DFT (r2SCAN) run on wurtzite GaN in P63mc, Si on N's site, net spin 2 μB at charge +1 and 1 μB at charge 0 (remark: one charge is never the lowest (negative U); the same atoms are lower as another defect) finished: ΔQ in the one-dimensional configuration coordinate diagram (+1/0) = 1.61 amu^½ Å, max. atomic displacement, +1/0 = 0.10 angstrom
hybrid DFT (HSE06) run on oxygen vacancy (V_O) close to the interface between amorphous HfO₂ and amorphous InGa₃Zn₂O₈, site in the amorphous InGa₃Zn₂O₈ film, 4.0 Å off interface 2, bonds to 1 gallium and 3 indium (remark: one site in one model; the glass itself may hold the carrier; includes a wider rearrangement of the stack; not converged with the cell's size; a lower structure may be missing; this method missed its lab check; includes rebonding) finished: ΔQ = (Σ mi ΔR_i²)^½ between charge states +2 and 0 = 37.6 amu^½ Å